Calculated properties

compound	case	functional	result
solid Co(C12H28NSi2)2 (C12H28NSi2 has SMILES CC(C)(C)C(=C[Si](C)(C)C)[N-][Si](C)(C)C)	C2/c phase, molecular solid, 2 formula units in each primitive cell	rev-vdW-DF2	mean Co-N bond length 1.859 Å; mean Co-C bond length 2.053 Å; shortest intermolecular H-H contact 2.16 Å; shortest intermolecular C-H contact 2.95 Å; shortest intermolecular Si-H contact 3.50 Å
solid Co(C10H16BN4)2 (C10H16BN4 has SMILES Cc1cc(C)n([BH2-]n2nc(C)cc2C)n1)	molecular crystal, space group P21/c, 4 formula units per primitive cell	rev-vdW-DF2	mean Co-N bond length 1.964 Å; shortest intermolecular B-H contact 2.77 Å; shortest intermolecular H-H contact 2.16 Å; shortest intermolecular C-H contact 2.75 Å; shortest intermolecular Co-C contact 4.10 Å